DFT results

Within r²SCAN+rVV10, the band of the Sn-B stretch of BH2 bonded to Si and Sn (one mode per cell) at the reacting site after the step BH3(g) → BH2* + H* (at the two atoms of one dimer (bare Si and bare Sn)) on clean Si(001)-2×1 (2.4 nm² cell) (remark: not checked against measurements; the product may have lower forms) is found to have an infrared band strength per cell for out-of-plane polarisation of 0.3 km/mol. The band of the symmetric Sn-N stretch of N bonded to two C and Sn (mixed with the skeletal bend at N bonded to two C and Sn; one mode per cell) at the reacting site after the step O-SiMe3* + Sn(NMe2)4 → O-Sn(NMe2)3* + SiMe3(NMe2) (earlier: SiMe3(NMe2) binds at O-H and loses NMe2 as HNMe2) on SiO2(101) (α-cristobalite, 4.9 single silanols/nm²) (in-plane cell area of 1.6 nm²) was studied in r²SCAN+rVV10 (remark: not checked against measurements; the product may have lower forms), where its infrared band strength per cell for out-of-plane polarisation equals 0.5 km/mol. Within rev-vdW-DF2, the band of the C-C stretch of CH3 bonded to C (mixed with the rock of CH3 bonded to C; the higher in wavenumber of 2 such; 2 modes per cell) at the reacting site after the step N-H* + Hf(NEtMe)4 → N-Hf(NEtMe)3* + HNEtMe on β-Si3N4(0001) with 6.0 NH2 and 6.0 NH per nm² (1.5 nm² cell) (remark: not checked against measurements; the product may have lower forms) is found to have an infrared band strength per cell for out-of-plane polarisation of 1.9 km/mol. Within r²SCAN+rVV10, the band of the wag of NH2 bonded to Al (the lower in wavenumber of 2 such; 2 modes per cell) at the reacting site before the step N-H* + N-Hf(NH2)3* → (N)2Hf(NH2)2* + NH3 (earlier: HfCl4 binds at N-H and loses Cl as HCl, then NH3 replaces the grafted group's Cl with NH2, releasing HCl (three times)) on NH2/H-terminated AlN(10-10) (one NH2 on each surface Al, one H on each surface N) (in-plane cell area of 0.9 nm²) (remark: not checked against measurements) is found to have an infrared band strength per cell for out-of-plane polarisation of 2.9 km/mol. The band of the bend of OH bonded to two Zn (mixed with the twist of SiH2 bonded to two O; one mode per cell) at the reacting site after the step O-H* + O-SiH2(NHtBu)* → (O)2SiH2* + tBuNH2 (earlier: SiH2(NHtBu)2 binds at O-H and loses NHtBu as tBuNH2) on a-InGaZnO4 (6.9 OH/nm²) (in-plane cell area of 1.2 nm²) was studied in r²SCAN+rVV10 (remark: not checked against measurements; one small patch, and a learned potential made the glass; the product may have lower forms), where its infrared band strength per cell for out-of-plane polarisation equals 5.8 km/mol. The band of the Hf-O stretch of OH bonded to Hf and Zn (one mode per cell) at the reacting site after the step O-H* + HfCl4 → O-HfCl3* + HCl on hydroxylated wurtzite ZnO(0001) (5.6 bridging OH/nm²) (in-plane cell area of 1.1 nm²) was studied in r²SCAN+rVV10 (remark: not checked against measurements; the slab has an unscreened polarization field; the product may have lower forms), where its infrared band strength per cell for out-of-plane polarisation equals 15 km/mol. Within PBEsol, the band of the skeletal bend at C bonded to three C and Pt (mixed with the skeletal bend at CH bonded to two C and Pt; the higher in wavenumber of 2 such; one mode per cell) at the reacting site after the step Pt(MeCp)Me3 → Pt(MeCp)Me2* + Me* on Ru(0001), with a quarter layer of O in hcp hollows (2×2) (1.0 nm² cell) (remark: not checked against measurements; the product may have lower forms) is found to have an infrared band strength per cell for out-of-plane polarisation of 1.4 km/mol. Within r²SCAN+rVV10, the band of the bend of OH bonded to two Hf (mixed with the Hf-O stretch of OH bonded to two Hf; the 4th highest in wavenumber of 4 such; one mode per cell) at the reacting site after the step O-HfCl3* + H2O → O-HfCl2(OH)* + HCl (earlier: HfCl4 binds at O-H and loses Cl as HCl) on OH-covered monoclinic HfO2(-111) (2.3 terminal OH nm⁻², 2.3 bridging OH nm⁻²) (in-plane cell area of 1.3 nm²) (remark: not checked against measurements; the product may have lower forms) is found to have an infrared band strength per cell for out-of-plane polarisation of 13 km/mol. Within rev-vdW-DF2, the band of the antisymmetric deformation of CH3 bonded to C (4 modes per cell) at the reacting site after the step ZnEt2 → ZnEt* + Et* on bare Ir(111) (1.0 nm² cell) (remark: not checked against measurements; the product may have lower forms) is found to have an infrared band strength per cell for out-of-plane polarisation of 1.7 km/mol. Within PBEsol, the band of the rock of CH3 bonded to C (mixed with the twist of CH2 bonded to C and Zn; the higher in wavenumber of 2 such; one mode per cell) at the reacting site after the step O-SiMe3* + ZnEt2 → O-ZnEt* + SiMe3Et (earlier: SiMe3(NMe2) binds at O-H and loses NMe2 as HNMe2) on hydroxylated α-Al2O3(0001) (15.3 bridging OH/nm²) (in-plane cell area of 1.4 nm²) (remark: not checked against measurements; another conformer than in r2SCAN+rVV10; the product may have lower forms) is found to have an infrared band strength per cell for out-of-plane polarisation of 0.0 km/mol.